DFT results

Formula & Space group & Theory & Result \\
\hline
NdLiGe & P$\bar{6}$2m & r2SCAN & mean Bader atomic volume of lithium 3.9 Å³; mean Bader atomic volume of neodymium 23.1 Å³; mean Bader atomic volume of germanium 40.3 Å³ \\
Na2PtTe2 & Cmc21 & r²SCAN+rVV10 & NN Pt–Te separation 2.64 Å; NN Na–Te separation 3.10 Å \\